rev-vdW-DF2 predicts that NO(ads) on Cl-precovered Ru(0001) with an Cl areal density of 5.9 × 10^14 cm⁻² (1.02 nm² of surface per periodic cell) has a nearest surface Ru distance from adsorbate N of 1.76 Å and an intramolecular N–O bond length of the adsorbed species of 1.17 Å.